DFT results

Task: estimate the rVV10 result for C$_{6}$H$_{16}$O$_{14}$ in P$\bar{1}$, triclinic (-0.5% biaxial strain in the (001) plane).
Answer: d$_{max}$ from H to its first coordination shell 1.016 Å

Q: What does HSE06+D3 give for C3H7PO2 in P-1 (at 3 GPa)?
A: The d$_{max}$ from H to its first coordination shell is 1.407 Å and the relative volume change is -19.46 %.